Calculated properties

Crystal; Space group; System; Method; Result
Co2PdFe; P21/m; -2.25% biaxial strain in the (001) plane; MACE-MPA-0 (machine-learned potential); "energy relative to the unstrained cell 2.994 meV/atom; mean in-plane stress, positive in tension -2.108 GPa"
MgZnO2; P3m1, trigonal; -1.5% biaxial strain parallel to (11-20); DFT-PBE; "energy relative to the unstrained cell 3.088 meV/atom; mean in-plane stress, positive in tension -2.474 GPa"
Ge3Si13; Cm, monoclinic; -0.8% biaxial strain parallel to (001); Tersoff (force field); "energy relative to the unstrained cell 1.385 meV/atom; mean in-plane stress, positive in tension -1.373 GPa"
Ru2PtNiGe4; Pm, monoclinic; +1.6% biaxial strain parallel to (001); DFT-PBE; "energy relative to the unstrained cell 5.573 meV/atom; mean in-plane stress, positive in tension 3.737 GPa"
BaCdSb2; I4/mmm, tetragonal; biaxially strained by -4.5% in the (001) plane, cell otherwise fixed; DFT-PBEsol; "energy relative to the unstrained cell 51.41 meV/atom; mean in-plane stress, positive in tension -6.621 GPa"
RuRhCo6; Pmm2, orthorhombic; under +5.4% shear between [010] and [001]; PET-OMat-S (machine-learned potential); "energy relative to the unstrained cell 9.797 meV/atom; shear stress 4.794 GPa"
Mo2SeTe3; -; 2D sheet, uniaxial strain ε_xx = -1%, x ∥ shortest lattice vector; Stillinger-Weber (force field); "energy relative to the unstrained cell 0.937 meV/atom; uniaxial stress, positive in tension -0.848 N/m"
hawleyite (CdS); -; +3% biaxial strain parallel to (111); Stillinger-Weber (force field); "energy relative to the unstrained cell 18.34 meV/atom; mean in-plane stress, positive in tension 3.786 GPa"